chalcopyrite ZnSiAs2; the RPA on a reaction (on r2SCAN's orbitals); RPA reaction energy for release of solid As 0.55 eV per As atom